Calculated properties

We ran r2SCAN+rVV10 shifted to the HSE06 gap on C7H5ClN4 [#2] and found that its onset of direct absorption at 1 per μm is 4.12 eV, its computed onset above band gap is 0.17 eV, its onset of direct absorption at 10 per μm is 4.17 eV, its direct absorption at 589 nm is 0.00 per μm and its efficiency of an ideal solar cell 0.5 μm thick by direct absorption is 0.0 %.
We ran r2SCAN+rVV10 on Rb3Ce3InSe8 [#166] and found that its net moment is 0.1 μB/atom.